Calculated properties

According to HSE06 on r²SCAN geometries, a Ga atom (bonded to 4 O; to 5 O without the defect; 2.30 Å from the defect) at an O vacancy (charge +2; the missing O was bonded to 1 In, 1 Ga and 1 Zn; nearest metals Ga at 2.3 Å, In at 2.5 Å, Zn at 2.7 Å, Ga at 2.7 Å and Ga at 3.2 Å) in amorphous InGaZnO4 (remark: such values missed their lab check; a learned potential made the glass) has a quadrupole coupling C_Q of ⁷¹Ga of 16.3 MHz.